DFT results

La2TeI2 [#166]
functional: rev-vdW-DF2
E_form: -1.52 eV/atom

Ta2LiSe4 [#164]
functional: r²SCAN+rVV10, from the Fermi surface
directionally averaged Drude plasma energy: 2.51 eV

GaPd2La [#62]
functional: Meep, on r²SCAN
wire-grid polarizer extinction ratio at 193 nm: 15.2 dB
TM transmittance of the wire-grid polarizer at 193 nm: 27 %

CaRu2Ge2 [I4/mmm]
functional: linear response in r²SCAN
electron-phonon coupling parameter λel-ph: 0.20